Simulation summary

Formula & Symmetry & Case & Method & Remark & Result & observed \\
\hline
PbSiGe$_{2}$ & P$\bar{4}$m2, no. 115 & - & r2SCAN+SOC & doubtful & N(E) within ~0.2 eV of E$_{F}$ 0.076 states/eV per atom & - \\
calcium strontium tin oxide CaSrSn$_{2}$O$_{6}$ & P4/mmm, no. 123 & - & DFT-PBE & - & density ρ 5.600 g/cm³; average nearest-neighbor distance 2.208 angstrom; unit-cell parameter a 4.089 angstrom; c 8.177 angstrom; average distance from the Ca site to its 12 nearest neighbors 2.874 angstrom & - \\
Hf2ZrS3Se3 & - & sheet, +0.5% uniaxial strain along a shortest lattice vector & HSE06@PBE & - & calculated E$_{g}$ 1.5 eV & - \\
magnesium zinc gallium nitride Mg$_{3}$Zn$_{3}$Ga$_{4}$N$_{8}$ & C2, no. 5 & constrained to the Mg$_{3}$Zn$_{3}$Al$_{4}$N$_{8}$ lattice & PBE0 & - & calculated E$_{g}$ 3.3 eV & - \\
Pb4AsTe2Br & P1 & Cm order & DFT-PBE & - & density ρ 7.614 g/cm³; average nearest-neighbor distance 3.086 angstrom & - \\
PtS2 & Pa-3 & - & r2SCAN+D3(BJ) & - & calculated E$_{g}$ 0.0 eV & PtS2 (P-3m1): band gap = 0.95 eV \\
Hg5S4Se & Immm & - & DFT-PBE & - & calculated E$_{g}$ 0.0 eV & - \\
magnesium cadmium tin oxide MgCdSn$_{2}$O$_{4}$ & Amm2, no. 38 & - & MACE-MPA-0 (machine-learned potential) & doubtful: it relaxed to a cell whose proportions differ from the given one's by over 8% & lowest zone-centre optic mode frequency (negative when imaginary) -40.22 cm-1 & - \\